Q: What does PBEsol on HSE06 geometries give for an O vacancy with added 2 H (charge 0; 1.3 Å into the amorphous SiO2 from the interface at the Si face (0001) of 4H-SiC; nearest its centre are Si at 1.4 Å, H at 1.6 Å and O at 1.7 Å) in a stack of N-incorporated SiO<sub>2</sub> on the polar surfaces of 4H-SiC (remark: atoms' shifts narrowly missed their lab check; one small model of the interface)?
A: The defect-induced C 1s core-level binding-energy shift without final-state effects, for an individual atom 3.1 Å from the defect centre is 0.10 eV, the defect-induced C 1s core-level binding-energy shift without final-state effects, for an individual atom 3.2 Å from the defect centre is 0.06 eV, the defect-induced Si 2p core-level binding-energy shift without final-state effects, for an individual atom 3.4 Å from the defect centre is -0.08 eV, the defect-induced N 1s core-level binding-energy shift without final-state effects, for an individual atom 3.4 Å from the defect centre is 0.07 eV, the defect-induced O 1s core-level binding-energy shift without final-state effects, for an individual atom 3.7 Å from the defect centre is 0.09 eV and the defect-induced C 1s core-level binding-energy shift without final-state effects, for an individual atom 4.2 Å from the defect centre is -0.08 eV.